Compound; System; Method; Cl–Si distance (bond to the surface, before recoil) [angstrom]; Bader charge on the kicked Cl atom before the kick [e]
initially clean Si(100)-p(2×2) (asymmetric dimers) with 8.5 Cl/nm² added; recoil ejection of Cl from the surface, outward normal impulse on an outermost chlorine atom bound to 1 surface silicon atom, 1.18 nm² simulation cell at 0 K; r2SCAN; 2.03; -0.73